When holes in Lu2Sn2O7 [Fd-3m] is calculated with r²SCAN + SOC, the thermoelectric power at room temperature and a carrier density of 1e+18 cm⁻³ is 720 μV/K, the thermoelectric power at room temperature and a carrier density of 1e+19 cm⁻³ is 522 μV/K, the thermoelectric power at room temperature and a carrier density of 1e+20 cm⁻³ is 329 μV/K and the thermoelectric power at room temperature and a carrier density of 1e+21 cm⁻³ is 158 μV/K.

When conduction-band electrons in orthorhombic Ca2Ge is calculated with HSE06 + SOC, the thermoelectric power at room temperature and a carrier density of 1e+18 cm⁻³ is -367 μV/K, the thermoelectric power at room temperature and a carrier density of 1e+19 cm⁻³ is -183 μV/K, the thermoelectric power at room temperature and a carrier density of 1e+20 cm⁻³ is -90 μV/K and the thermoelectric power at room temperature and a carrier density of 1e+21 cm⁻³ is -36 μV/K.

We ran HSE06 + SOC on electrons in LuMoO4Cl [P-1] and found that its thermoelectric power at room temperature and a carrier density of 1e+18 cm⁻³ is -568 μV/K, its thermoelectric power at room temperature and a carrier density of 1e+19 cm⁻³ is -370 μV/K, its thermoelectric power at room temperature and a carrier density of 1e+20 cm⁻³ is -183 μV/K and its thermoelectric power at room temperature and a carrier density of 1e+21 cm⁻³ is -53 μV/K.

We ran r²SCAN + SOC on holes in Cs2PtH4 [P42/mnm] (remark: The holes are so heavy that they may hop rather than move in bands, which the calculation assumes) and found that its thermoelectric power at room temperature and a carrier density of 1e+18 cm⁻³ is 782 μV/K, its thermoelectric power at room temperature and a carrier density of 1e+19 cm⁻³ is 584 μV/K, its thermoelectric power at room temperature and a carrier density of 1e+20 cm⁻³ is 385 μV/K and its thermoelectric power at room temperature and a carrier density of 1e+21 cm⁻³ is 188 μV/K.

When hole carriers in low-temperature monoclinic BiPO4 is calculated with r²SCAN + SOC, the thermoelectric power at room temperature and a carrier density of 1e+18 cm⁻³ is 639 μV/K, the thermoelectric power at room temperature and a carrier density of 1e+19 cm⁻³ is 441 μV/K, the thermoelectric power at room temperature and a carrier density of 1e+20 cm⁻³ is 252 μV/K and the thermoelectric power at room temperature and a carrier density of 1e+21 cm⁻³ is 112 μV/K.

When conduction-band electrons in β-LiGaO2 is calculated with HSE06 + SOC, the thermoelectric power at room temperature and a carrier density of 1e+18 cm⁻³ is -381 μV/K, the thermoelectric power at room temperature and a carrier density of 1e+19 cm⁻³ is -193 μV/K and the thermoelectric power at room temperature and a carrier density of 1e+20 cm⁻³ is -58 μV/K.

When conduction-band electrons in full-Heusler Fe2VAl is calculated with r²SCAN + SOC (remark: The undoped crystal's own electrons and holes change the coefficient by 10 μV/K or more up to 10¹⁹ per cm³ at 300 K, up to 10²⁰ at 600 K and up to 10²⁰ at 900 K, and the second set's often at heavier doping and lower temperature too. Those values hang on the gap, and on giving electrons and holes the same relaxation time), the thermoelectric power at room temperature and a carrier density of 1e+18 cm⁻³ is -217 μV/K, the thermoelectric power at room temperature and a carrier density of 1e+19 cm⁻³ is -264 μV/K, the thermoelectric power at room temperature and a carrier density of 1e+20 cm⁻³ is -111 μV/K and the thermoelectric power at room temperature and a carrier density of 1e+21 cm⁻³ is -32 μV/K.

When conduction-band electrons in BaCaZnSb2 [Cmc21, #36] is calculated with r²SCAN + SOC (remark: The undoped crystal's own electrons and holes change the coefficient by 10 μV/K or more up to 10¹⁸ per cm³ at 300 K, up to 10¹⁹ at 600 K and up to 10¹⁹ at 900 K, and the second set's often at heavier doping and lower temperature too. Those values hang on the gap, and on giving electrons and holes the same relaxation time. r2SCAN usually makes a gap too narrow. HSE06 gives these bands a gap of 0.36 eV), the thermoelectric power at room temperature and a carrier density of 1e+18 cm⁻³ is -365 μV/K, the thermoelectric power at room temperature and a carrier density of 1e+19 cm⁻³ is -189 μV/K and the thermoelectric power at room temperature and a carrier density of 1e+20 cm⁻³ is -58 μV/K.

We ran HSE06 + SOC on electrons in Ba2SrO3 [P-3m1] and found that its thermoelectric power at room temperature and a carrier density of 1e+18 cm⁻³ is -517 μV/K, its thermoelectric power at room temperature and a carrier density of 1e+19 cm⁻³ is -321 μV/K, its thermoelectric power at room temperature and a carrier density of 1e+20 cm⁻³ is -141 μV/K and its thermoelectric power at room temperature and a carrier density of 1e+21 cm⁻³ is -36 μV/K.

When holes in SrAg2V4O12 [P4/nbm] is calculated with HSE06 + SOC (remark: The holes are so heavy that they may hop rather than move in bands, which the calculation assumes), the thermoelectric power at room temperature and a carrier density of 1e+18 cm⁻³ is 717 μV/K, the thermoelectric power at room temperature and a carrier density of 1e+19 cm⁻³ is 519 μV/K, the thermoelectric power at room temperature and a carrier density of 1e+20 cm⁻³ is 323 μV/K and the thermoelectric power at room temperature and a carrier density of 1e+21 cm⁻³ is 137 μV/K.

We ran r²SCAN + SOC on hole carriers in spinel MgIn2S4 and found that its thermoelectric power at room temperature and a carrier density of 1e+18 cm⁻³ is 760 μV/K, its thermoelectric power at room temperature and a carrier density of 1e+19 cm⁻³ is 563 μV/K, its thermoelectric power at room temperature and a carrier density of 1e+20 cm⁻³ is 369 μV/K and its thermoelectric power at room temperature and a carrier density of 1e+21 cm⁻³ is 189 μV/K.

We ran r²SCAN + SOC on holes in BiInSe2 [R3m] (remark: The undoped crystal's own electrons and holes change the coefficient by 10 μV/K or more up to 10¹⁸ per cm³ at 300 K, up to 10¹⁹ at 600 K and up to 10²⁰ at 900 K, and the second set's often at heavier doping and lower temperature too. Those values hang on the gap, and on giving electrons and holes the same relaxation time. r2SCAN usually makes a gap too narrow. HSE06 gives these bands a gap of 0.20 eV) and found that its thermoelectric power at room temperature and a carrier density of 1e+18 cm⁻³ is 350 μV/K, its thermoelectric power at room temperature and a carrier density of 1e+19 cm⁻³ is 196 μV/K, its thermoelectric power at room temperature and a carrier density of 1e+20 cm⁻³ is 117 μV/K and its thermoelectric power at room temperature and a carrier density of 1e+21 cm⁻³ is 46 μV/K.

When holes in ZrO2 [Pca21] is calculated with r²SCAN + SOC, the thermoelectric power at room temperature and a carrier density of 1e+18 cm⁻³ is 621 μV/K, the thermoelectric power at room temperature and a carrier density of 1e+19 cm⁻³ is 424 μV/K, the thermoelectric power at room temperature and a carrier density of 1e+20 cm⁻³ is 236 μV/K and the thermoelectric power at room temperature and a carrier density of 1e+21 cm⁻³ is 111 μV/K.

We ran r²SCAN + SOC on electrons in Na2Au [I4/mcm] (remark: The undoped crystal's own electrons and holes change the coefficient by 10 μV/K or more up to 10²¹ per cm³ at 300 K, up to 10²¹ at 600 K and up to 10²¹ at 900 K, and the second set's often at heavier doping and lower temperature too. Those values hang on the overlap, and on giving electrons and holes the same relaxation time. r2SCAN can close a real gap) and found that its thermoelectric power at room temperature and a carrier density of 1e+18 cm⁻³ is -2 μV/K, its thermoelectric power at room temperature and a carrier density of 1e+19 cm⁻³ is -2 μV/K, its thermoelectric power at room temperature and a carrier density of 1e+20 cm⁻³ is -2 μV/K and its thermoelectric power at room temperature and a carrier density of 1e+21 cm⁻³ is -1 μV/K.

When holes in Na6WP4 [P63mc] is calculated with r²SCAN + SOC (remark: The undoped crystal's own electrons and holes change the coefficient by 10 μV/K or more up to 10¹⁸ per cm³ at 900 K, and the second set's often at heavier doping and lower temperature too. Those values hang on the gap, and on giving electrons and holes the same relaxation time. r2SCAN usually makes a gap too narrow. HSE06 gives these bands a gap of 1.80 eV), the thermoelectric power at room temperature and a carrier density of 1e+18 cm⁻³ is 705 μV/K, the thermoelectric power at room temperature and a carrier density of 1e+19 cm⁻³ is 507 μV/K, the thermoelectric power at room temperature and a carrier density of 1e+20 cm⁻³ is 309 μV/K and the thermoelectric power at room temperature and a carrier density of 1e+21 cm⁻³ is 115 μV/K.

We ran r²SCAN + SOC on conduction-band electrons in Al5C3N [P63mc, #186] (remark: The undoped crystal's own electrons and holes change the coefficient by 10 μV/K or more up to 10¹⁸ per cm³ at 900 K, and the second set's often at heavier doping and lower temperature too. Those values hang on the gap, and on giving electrons and holes the same relaxation time. r2SCAN usually makes a gap too narrow. HSE06 gives these bands a gap of 1.62 eV) and found that its thermoelectric power at room temperature and a carrier density of 1e+18 cm⁻³ is -481 μV/K, its thermoelectric power at room temperature and a carrier density of 1e+19 cm⁻³ is -286 μV/K, its thermoelectric power at room temperature and a carrier density of 1e+20 cm⁻³ is -118 μV/K and its thermoelectric power at room temperature and a carrier density of 1e+21 cm⁻³ is -26 μV/K.

We ran r²SCAN + SOC on electrons in WSeS [P-3m1] (remark: The undoped crystal's own electrons and holes change the coefficient by 10 μV/K or more up to 10¹⁸ per cm³ at 900 K, and the second set's often at heavier doping and lower temperature too. Those values hang on the gap, and on giving electrons and holes the same relaxation time. r2SCAN usually makes a gap too narrow. HSE06 gives these bands a gap of 1.33 eV) and found that its thermoelectric power at room temperature and a carrier density of 1e+18 cm⁻³ is -573 μV/K, its thermoelectric power at room temperature and a carrier density of 1e+19 cm⁻³ is -376 μV/K, its thermoelectric power at room temperature and a carrier density of 1e+20 cm⁻³ is -189 μV/K and its thermoelectric power at room temperature and a carrier density of 1e+21 cm⁻³ is -63 μV/K.

We ran r²SCAN + SOC on conduction-band electrons in zinc-blende MgTe and found that its thermoelectric power at room temperature and a carrier density of 1e+18 cm⁻³ is -422 μV/K, its thermoelectric power at room temperature and a carrier density of 1e+19 cm⁻³ is -248 μV/K, its thermoelectric power at room temperature and a carrier density of 1e+20 cm⁻³ is -107 μV/K and its thermoelectric power at room temperature and a carrier density of 1e+21 cm⁻³ is -30 μV/K.

We ran r²SCAN + SOC on hole carriers in rhombohedral SrUO4 and found that its thermoelectric power at room temperature and a carrier density of 1e+18 cm⁻³ is 745 μV/K, its thermoelectric power at room temperature and a carrier density of 1e+19 cm⁻³ is 547 μV/K, its thermoelectric power at room temperature and a carrier density of 1e+20 cm⁻³ is 350 μV/K and its thermoelectric power at room temperature and a carrier density of 1e+21 cm⁻³ is 161 μV/K.

When holes in Au4SnP10 [R3m] is calculated with HSE06 + SOC, the thermoelectric power at room temperature and a carrier density of 1e+18 cm⁻³ is 1 μV/K, the thermoelectric power at room temperature and a carrier density of 1e+19 cm⁻³ is 4 μV/K, the thermoelectric power at room temperature and a carrier density of 1e+20 cm⁻³ is 23 μV/K and the thermoelectric power at room temperature and a carrier density of 1e+21 cm⁻³ is 27 μV/K.

We ran HSE06 + SOC on conduction-band electrons in BaGa2As2O7 [R32, #155] and found that its thermoelectric power at room temperature and a carrier density of 1e+18 cm⁻³ is -668 μV/K, its thermoelectric power at room temperature and a carrier density of 1e+19 cm⁻³ is -470 μV/K, its thermoelectric power at room temperature and a carrier density of 1e+20 cm⁻³ is -272 μV/K and its thermoelectric power at room temperature and a carrier density of 1e+21 cm⁻³ is -86 μV/K.

When conduction-band electrons in HP2-SiS2 is calculated with r²SCAN + SOC, the thermoelectric power at room temperature and a carrier density of 1e+18 cm⁻³ is -542 μV/K, the thermoelectric power at room temperature and a carrier density of 1e+19 cm⁻³ is -345 μV/K, the thermoelectric power at room temperature and a carrier density of 1e+20 cm⁻³ is -154 μV/K and the thermoelectric power at room temperature and a carrier density of 1e+21 cm⁻³ is -28 μV/K.

We ran r²SCAN + SOC on conduction-band electrons in Y4O4S3 [Amm2, #38] and found that its thermoelectric power at room temperature and a carrier density of 1e+18 cm⁻³ is -504 μV/K, its thermoelectric power at room temperature and a carrier density of 1e+19 cm⁻³ is -310 μV/K, its thermoelectric power at room temperature and a carrier density of 1e+20 cm⁻³ is -145 μV/K and its thermoelectric power at room temperature and a carrier density of 1e+21 cm⁻³ is -37 μV/K.

When conduction-band electrons in Ag2HgSiSe4 [I-42m, #121] is calculated with r²SCAN + SOC (remark: The undoped crystal's own electrons and holes change the coefficient by 10 μV/K or more up to 10¹⁸ per cm³ at 600 K and up to 10¹⁹ at 900 K, and the second set's often at heavier doping and lower temperature too. Those values hang on the gap, and on giving electrons and holes the same relaxation time. r2SCAN usually makes a gap too narrow. HSE06 gives these bands a gap of 0.94 eV), the thermoelectric power at room temperature and a carrier density of 1e+18 cm⁻³ is -190 μV/K, the thermoelectric power at room temperature and a carrier density of 1e+19 cm⁻³ is -66 μV/K and the thermoelectric power at room temperature and a carrier density of 1e+20 cm⁻³ is -27 μV/K.

When conduction-band electrons in Li5ReN4 [Pmmn, #59] is calculated with r²SCAN + SOC, the thermoelectric power at room temperature and a carrier density of 1e+18 cm⁻³ is -596 μV/K, the thermoelectric power at room temperature and a carrier density of 1e+19 cm⁻³ is -398 μV/K, the thermoelectric power at room temperature and a carrier density of 1e+20 cm⁻³ is -208 μV/K and the thermoelectric power at room temperature and a carrier density of 1e+21 cm⁻³ is -68 μV/K.

We ran HSE06 + SOC on hole carriers in ordered AgGaTe0.5S1.5 [C2, #5] and found that its thermoelectric power at room temperature and a carrier density of 1e+18 cm⁻³ is 484 μV/K, its thermoelectric power at room temperature and a carrier density of 1e+19 cm⁻³ is 296 μV/K, its thermoelectric power at room temperature and a carrier density of 1e+20 cm⁻³ is 168 μV/K and its thermoelectric power at room temperature and a carrier density of 1e+21 cm⁻³ is 101 μV/K.

When conduction-band electrons in Y2TiMoO8 [I-4, #82] is calculated with r²SCAN + SOC, the thermoelectric power at room temperature and a carrier density of 1e+18 cm⁻³ is -699 μV/K, the thermoelectric power at room temperature and a carrier density of 1e+19 cm⁻³ is -501 μV/K, the thermoelectric power at room temperature and a carrier density of 1e+20 cm⁻³ is -303 μV/K and the thermoelectric power at room temperature and a carrier density of 1e+21 cm⁻³ is -118 μV/K.

We ran r²SCAN + SOC on hole carriers in PbTiO4 [I41md, #109] and found that its thermoelectric power at room temperature and a carrier density of 1e+18 cm⁻³ is 576 μV/K, its thermoelectric power at room temperature and a carrier density of 1e+19 cm⁻³ is 378 μV/K, its thermoelectric power at room temperature and a carrier density of 1e+20 cm⁻³ is 190 μV/K and its thermoelectric power at room temperature and a carrier density of 1e+21 cm⁻³ is 59 μV/K.

We ran HSE06 + SOC on hole carriers in Ba2Sr2Bi2S [I4/mmm, #139] and found that its thermoelectric power at room temperature and a carrier density of 1e+18 cm⁻³ is 435 μV/K, its thermoelectric power at room temperature and a carrier density of 1e+19 cm⁻³ is 244 μV/K, its thermoelectric power at room temperature and a carrier density of 1e+20 cm⁻³ is 86 μV/K and its thermoelectric power at room temperature and a carrier density of 1e+21 cm⁻³ is 14 μV/K.

We ran HSE06 + SOC on hole carriers in K2Se2 [P-62m, #189] and found that its thermoelectric power at room temperature and a carrier density of 1e+18 cm⁻³ is 556 μV/K, its thermoelectric power at room temperature and a carrier density of 1e+19 cm⁻³ is 359 μV/K, its thermoelectric power at room temperature and a carrier density of 1e+20 cm⁻³ is 174 μV/K and its thermoelectric power at room temperature and a carrier density of 1e+21 cm⁻³ is 56 μV/K.

When hole carriers in ZrS3 [P21/m, #11] is calculated with r²SCAN + SOC, the thermoelectric power at room temperature and a carrier density of 1e+18 cm⁻³ is 607 μV/K, the thermoelectric power at room temperature and a carrier density of 1e+19 cm⁻³ is 410 μV/K, the thermoelectric power at room temperature and a carrier density of 1e+20 cm⁻³ is 226 μV/K and the thermoelectric power at room temperature and a carrier density of 1e+21 cm⁻³ is 92 μV/K.

When conduction-band electrons in CaMg2Sb2 [P-3m1, #164] is calculated with HSE06 + SOC, the thermoelectric power at room temperature and a carrier density of 1e+18 cm⁻³ is -492 μV/K, the thermoelectric power at room temperature and a carrier density of 1e+19 cm⁻³ is -297 μV/K, the thermoelectric power at room temperature and a carrier density of 1e+20 cm⁻³ is -124 μV/K and the thermoelectric power at room temperature and a carrier density of 1e+21 cm⁻³ is -33 μV/K.